Computed values

interstitial hydrogen in amorphous indium gallium zinc oxide (In:Ga:Zn = 1:4:1), mean across sites
functional: HSE06 (relaxed in HSE06)
remark: a learned potential made the glass; probably too shallow; leaves out levels buried in the valence band, so may be too shallow
filled Kohn-Sham level of H relative to the conduction band minimum (charge -1): -2.47 eV

interstitial H in amorphous In-Ga-Zn oxide (In:Ga:Zn = 1:2:1), mean over sites
functional: DD-PBE0
remark: a learned potential made the glass; leaves out levels buried in the valence band, so may be too shallow
filled Kohn-Sham level of H relative to the conduction band minimum (charge -1): -3.34 eV

interstitial hydrogen in amorphous indium gallium zinc oxide (In:Ga:Zn = 1:1:2), mean across sites
functional: hybrid DFT (HSE06)
remark: a learned potential made the glass; probably too shallow; leaves out levels buried in the valence band, so may be too shallow
filled Kohn-Sham level of H relative to the conduction band minimum (charge -1): -1.99 eV

interstitial hydrogen in amorphous indium gallium zinc oxide (In:Ga:Zn = 1:3:2), 4-site average, local environment 1 Ga + 1 Zn
functional: hybrid DFT (HSE06)
remark: a learned potential made the glass; probably too shallow; leaves out levels buried in the valence band
filled Kohn-Sham level of H relative to the conduction band minimum (charge -1): -2.31 eV

a-InGaZnO4:H_i, mean across sites
functional: HISS
remark: a learned potential made the glass; leaves out levels buried in the valence band, so may be too shallow
filled Kohn-Sham level of H relative to the conduction band minimum (charge -1): -2.86 eV

interstitial H in amorphous In-Ga-Zn oxide (In:Ga:Zn = 1:1:4), mean over 4 sites with 1 In + 1 Zn around the site
functional: hybrid DFT (HSE06)
remark: a learned potential made the glass; probably too shallow; leaves out levels buried in the valence band
filled Kohn-Sham level of H relative to the conduction band minimum (charge -1): -2.00 eV

interstitial hydrogen in amorphous indium gallium zinc oxide (In:Ga:Zn = 5:1:6), 5-site average, local environment 1 In + 1 Zn
functional: hybrid DFT (HSE06)
remark: a learned potential made the glass; probably too shallow; leaves out levels buried in the valence band
filled Kohn-Sham level of H relative to the conduction band minimum (charge -1): -1.64 eV

interstitial hydrogen in amorphous indium gallium zinc oxide (In:Ga:Zn = 1:3:6), mean across sites
functional: HISS
remark: a learned potential made the glass; leaves out levels buried in the valence band, so may be too shallow
filled Kohn-Sham level of H relative to the conduction band minimum (charge -1): -2.97 eV

interstitial hydrogen in amorphous indium gallium zinc oxide (In:Ga:Zn = 2:1:1), mean across sites
functional: DD-PBE0
remark: a learned potential made the glass; leaves out levels buried in the valence band, so may be too shallow
filled Kohn-Sham level of H relative to the conduction band minimum (charge -1): -2.70 eV

hydrogen interstitial (H_i) in amorphous In-Ga oxide with In:Ga = 1:1, 3 sites averaged, 2 Ga around the site
functional: hybrid DFT (HSE06)
remark: a learned potential made the glass; probably too shallow; leaves out levels buried in the valence band
filled Kohn-Sham level of H relative to the conduction band minimum (charge -1): -2.28 eV